First-principles data

With hybrid DFT (HSE06), we obtain for tetragonal Ti4Ru2NiAl9 in P4mm a mean atomic volume of 14.7 Å³ per atom.
With DFT-PBEsol, we obtain for orthorhombic CuFeCoSnGe in Pmma (ferromagnetic alignment) a mean atomic volume of 13.8 Å³ per atom.